First-principles data

harmonic transition-state theory on rev-vdW-DF2 predicts that the reaction Rh(acac)(cod)* → Rh(cod)* + acac* on Rh(111) precovered with 3.8 NH per nm² (1.57 nm² cell, acac: acetylacetonate, cod: 1,5-cyclooctadiene) (remark: this method missed its lab check on clean surfaces' barriers; any barrier to entering the layer is left out; DFT didn't follow the whole path; may be too fast, as any rise to the separated fragments isn't counted) has a log10 of the reactive sticking probability at 300 °C, assuming no blocking by the layer of 0.0.

harmonic transition-state theory on RPBE//rev-vdW-DF2 predicts that the reaction CO* → C* + O* on Ru(10-15) precovered with 8.9 CO per nm² (1.35 nm² cell) (remark: the layer rearranges into a higher form than its reference, and a lower one may exist; the search may have missed a lower arrangement of the layer; any barrier to entering the layer is left out) has a log10 of the reactive sticking probability at 300 °C, assuming no blocking by the layer of -9.4.